DFT results

## Bi₂In₂Pd₃ (#166)
r2SCAN+rVV10 results
layer strain upon isolation from the bulk: -0.5 %
basal spacing of the crystal: 8.45 angstrom
shortest interatomic distance between layers: 3.55 angstrom